Calculated properties

According to DFT-r2SCAN, calcium- and silicon-codoped wurtzite GaN, with 16.7% and 16.7% of cation sites occupied, respectively ((0001)-oriented film at +2% biaxial strain, single Ga32Ca8Si8N48 special quasirandom structure) (remark: the same calculation in r2SCAN+rVV10 missed its lab check) has a high-frequency dielectric constant perpendicular to the c axis of 5.45 and an ε∞,∥ of 5.43.
According to CCSD(T)//ωB97X-D3(BJ), the vapor-phase elimination of atomic H from GaH(NH2)2 to give Ga(NH2)2 (remark: not checked against measurements) has a bond dissociation energy (BDE) at 0 K of 3.59 eV.
According to r2SCAN + spin-orbit coupling, As2 Ba1 Pd1 (Cmcm) (r2SCAN cell and atomic positions, with b > a > c) has an areal ballistic conductance for transport normal to the (001) plane of 0.387 ×10¹⁵ S/m², an areal ballistic conductance for transport normal to the (100) plane of 0.321 ×10¹⁵ S/m², an areal ballistic conductance for transport normal to the (010) plane of 0.149 ×10¹⁵ S/m², an areal ballistic conductance for transport normal to the (110) plane of 0.313 ×10¹⁵ S/m², an areal ballistic conductance for transport normal to the (101) plane of 0.380 ×10¹⁵ S/m² and an areal ballistic conductance for transport normal to the (011) plane of 0.378 ×10¹⁵ S/m².
At the DFT-r2SCAN level, (0001) cleavage with Li replacing Ru atoms at the fracture plane in Ru (P6_3/mmc) (3.95 Li atoms/nm² (1 per 4 primitive surface cells), charge-neutral supercell, cleaved between atomic layers 2.13 Å apart) shows a cohesive stress at a rigid separation of 0.25 Å of 27.6 GPa, a cohesive stress at a rigid separation of 0.45 Å of 33.4 GPa, a cohesive stress at a rigid separation of 0.54 Å of 34.0 GPa, a cohesive stress at a rigid separation of 0.65 Å of 33.3 GPa, a cohesive stress at a rigid separation of 0.9 Å of 29.7 GPa and a cohesive stress at a rigid separation of 1.4 Å of 19.0 GPa.
According to r2SCAN+rVV10, a self-standing CeO2(100) film of 3 cationic layers derived from the bulk Fm-3m fluorite structure (without adsorbed species) (remark: not checked against measurements) has an avg. cation Bader charge, cation layer no. 1 from surface, avg. of both faces of 2.33 e and an avg. cation Bader charge, cation layer no. 2 from surface, avg. of both faces of 2.38 e.
At the DFT-r2SCAN level, In at the bcc Mo Σ5 (210)[001] symmetric tilt GB (most open Mo substitutional site, solute coverage 1/0.89 nm⁻²) (remark: this method missed its lab check) shows a segregation energy relative to a substitutional site in bulk Mo (negative = favorable segregation) of -1.12 eV.
According to ωB97M-V/SMD//B3LYP-D4, the first transition state in the aqueous cleavage of the Si-Si bond of Si(OH)-Si across the dimer of a nine-atom cage cut from Si(100) and capped with H (a cluster model of silicon) by water (3 further explicit waters, in pure water, direct path with no adduct; at this point: Si-O forms, Si-Si breaks and H transfer) has a Si(central)–Si(leaving) Wiberg index of 0.55, an intrinsic atomic orbital (IAO) charge on the Si center of 0.84 e, an IAO charge q(Si) of the leaving atom of -0.25 e and a Wiberg bond order (WBO) of the forming silicon–oxygen bond of 0.44.
According to RPBE on r2SCAN+rVV10 geometries, single Cu atom on freestanding 1T-PtSe2 monolayer with two Se vacancies at nearest sites on opposite faces (remark: the same calculation in r2SCAN+rVV10 missed its lab check; may not be converged) has a transition-state energy relative to the isolated atom, for passage through the sheet of -1.75 eV and an energy of the penetration transition state referenced to the adatom on the pristine sheet of -0.56 eV.
According to ωB97X-D3(BJ), the gas-phase reaction HfCp2Cl2 + SiH3OSiOSiH3 → Hf(SiCl(OSiH3)2)Cp2Cl (second reactant: a molecular model of a twofold Si, which is a silylene; surface modeled: silica) has an entropy of reaction at 298 K and 1 bar of -195.4 J/(mol K) and a reaction zero-point energy change ΔE_ZPE of 6.3 kJ mol⁻¹.
At the HSE06 ΔSCF level, a Si atom (bonded to 4 O at 1.60 to 1.62 Å; 6.0 Å into the amorphous SiO2 from the interface) in a stack of SiO2 on the (001) surface of relaxed Si0.25Ge0.75 (remark: atoms' shifts narrowly missed their lab check; one small model of the interface; the alloy is an ordered stand-in; the frozen core made Si's shifts 12% too large in test molecules; includes this model's interface dipole) shows an EB − ⟨EB⟩ for Si 2p (average taken inside the Si0.25Ge0.75) of 4.10 eV.
At the RPBE level, Bi substituting for Al at the Σ5 (210)[001] symmetric tilt grain boundary in fcc Al (one Bi atom per 0.18 nm² of boundary, pulled along its normal at 0 K with the lateral lattice held, 32-site bicrystal 4.0 Å across at its narrowest with boundaries 15 Å apart, strain counted from the clean bicrystal's length, tension positive) shows a stress along the loading direction at 15.75% strain of 3.8 GPa.
According to DFT-r2SCAN, a vacancy–Nb defect pair (v_O–Nb_Hf) in monoclinic HfO2 (P2_1/c) (4-fold Hf-coordinated O site, mean distance 2.20 Å, total magnetic moment 1 μB for q = -2 and 2 μB for q = -3, metastable configuration for q = -3) (remark: one charge would lose its carrier to a band; the host also self-traps holes; such values missed their lab check) has a free-to-bound emission linewidth at 0 K (hole capture in charge state -3) of 0.44 eV.
According to DFT-HSE06, a missing C atom in 4H-SiC (P6_3mc) (polytype: 4H, site: C (k), charge: +1, electron spin: 1/2, symmetry: ~Cs) has a summed spin population Σρ(C) of 0.27 electrons and a summed spin population Σρ(Si) of 0.73 electrons.
According to DFT (LDA), LaAlO3 perovskite (film orientation: (110), biaxial strain: +2%, SG: C2/c, axes: pseudocubic, a ≤ b) (remark: not checked against measurements) has an a of 3.764 Å, a lattice parameter b of 3.764 Å, a unit cell parameter c of 3.823 Å, a Vf.u. of 54.15 Å3, a mean bridging-anion bond angle between neighbouring octahedra of 167.3 degrees and a maximum lattice angle deviation from 90° of 1.8 degrees.
According to DFT-r2SCAN, a self-supporting film (orientation (110), thickness 1.88 nm) of Al3 Sc1 (Pm-3m) (thickness 13 atomic layers, two Al-terminated surfaces, T = 300 K, I ∥ [001], resolved by atomic-sphere weights) has a proportion of the total ballistic conductance G_bal in atomic plane 7 from the top (a plane of aluminum) of 2.8 %.
At the DFT-r2SCAN level, an O atom (bonded to 2 In and 2 Ga; 2.33 Å from the defect) at an O vacancy (charge +2; the missing O was bonded to 1 In and 2 Ga; nearest metals Ga at 2.4 Å, In at 2.5 Å, Ga at 2.9 Å, Ga at 2.9 Å and Ga at 3.3 Å) in a-InGaZnO (In:Ga:Zn = 1:4:1) (remark: not checked against measurements; a learned potential made the glass; without the cell's charged background, about 0.2 eV higher per unit of positive charge; with the core hole its sign may differ) shows an O 1s binding energy shift without final-state effects, relative to the O average in the defect-free film of 0.56 eV and an O 1s binding energy shift in the initial-state approximation, relative to the same atom without the defect of 0.81 eV.
At the DFT-r2SCAN level, a metal with a share of the trapped electrons at interstitial H (charge -1; with two electrons trapped on metals) in a-InGaZnO (In:Ga:Zn = 1:3:2) (remark: such values missed their lab check; a learned potential made the glass; some sites include a lasting rearrangement of the glass; most sites are probably less stable than at charge +1) shows an absolute ⁶⁷Zn C_Q (mean of 4 sites where that metal is Zn) of 23.2 MHz, a minimum magnitude of the ⁶⁷Zn quadrupolar coupling constant C_Q over 4 sites where that atom is Zn of 17.2 MHz, a maximum magnitude of the ⁶⁷Zn quadrupolar coupling constant C_Q over 4 sites where that atom is Zn of 35.1 MHz, a 1σ dispersion in the magnitude of C_Q (e²qQ/h) for ⁶⁷Zn over 4 zinc sites of 8.3 MHz, a mean absolute ⁷¹Ga NQCC (C_Q) across 15 sites where that atom is Ga of 21.1 MHz and an absolute ⁷¹Ga C_Q (lowest of 15 sites where that metal is Ga) of 12.1 MHz.
According to DFT-r2SCAN, β-Ga2O3 (C2/m) with Zr on 1.67% of the Ga sites (6.3×10²⁰ cm⁻³) (periodic array of neutral dopants, site beside 6 O, at the undoped r2SCAN lattice, no spin-orbit coupling) (remark: not checked against measurements) has a Fermi level relative to the conduction band minimum of the undoped host at the same electron concentration with a jellium background of 0.840 eV.
According to rev-vdW-DF2, the band of the antisymmetric C-H stretch of CH3 bonded to Si (18 modes per cell) on Si(111), with one CH3 on each top Si atom (1.2 nm² cell) has a mean harmonic wavenumber weighted by IR intensity of 3021 cm^-1.
According to DFT (LDA), wurtzite AlN containing 16.7 at.% indium relative to total cations (ε = 0% (biaxial), (0001) film, Al40In8N48 SQS supercell, collective wurtzite-to-wurtzite inversion via the layered-hexagonal geometry) (remark: the same calculation in r2SCAN+rVV10 missed its lab check; real films switch at far lower fields) has an ideal coercive field from the steepest point of the switching energy profile, forward of 39.1 MV/cm and an Ec (intrinsic, max. path slope, backward) of 39.0 MV/cm.
At the r2SCAN+rVV10 level, the reaction Ti-O + H2O → Ti-OH + H-O of one molecule with one Ti-O bond in SrTiO3 with an amorphous structure (on average for 3 bonds taken as representative) (remark: barely checked against measurements; a learned potential made the glass; probably about 0.2 eV too low, to judge by coupled cluster on molecules; the search is unsure in glasses with a metal; at some sites the attacked bond doesn't fully break; at some sites a higher saddle may lie on the way) shows a saddle-point energy (isolated molecule + pristine glass taken as zero) of 0.54 eV.
According to DFT-HSE06, a vacancy–F defect pair (v_Mg–F_O) in Mg1 O1 (lowest formation energy configuration for each q) (remark: not checked against measurements) has a relaxation volume (charge state +1, electron reservoir at the VBM) of 2.7 Å3 and a relaxation volume in charge state +1 with the Fermi level at the conduction band minimum of 13.0 Å3.
According to LAK on r2SCAN geometries, an O atom (bonded to 3 In; 2.56 Å from the defect) at an O vacancy holding two H (charge +2; as one H on metal and a hydroxyl; the missing O was bonded to 4 In; nearest metals In at 2.1 Å, In at 2.2 Å, In at 2.3 Å, In at 2.6 Å and In at 3.6 Å) in amorphous In-Ga oxide (In:Ga = 2:1) (remark: such values missed their lab check; a learned potential made the glass) has a C_Q(¹⁷O) of 5.17 MHz.
According to DFT-PBEsol, ZrO2 in the polar orthorhombic Pca2_1 phase (stress-free, lowest unconstrained path found for polarization reversal in 32 formula units) (remark: not checked against measurements; its saddle is one of uniform reversal) has a ferroelectric switching barrier of 41.6 meV per formula unit.